When the etch step HF(g) → F (on 1 Ga) + H (on 1 O) (HF splitting its H-F bond, starting over Ga and O) on bare amorphous InGaZnO4 (1.16 nm² cell) is calculated with r2SCAN+rVV10 (remark: not checked against measurements; one patch of a glass that a learned potential made; other bonds change too), the reaction energy of the same dissociation from separated reactants to the lowest-energy product found (bonding may differ from the equation) is -1.96 eV.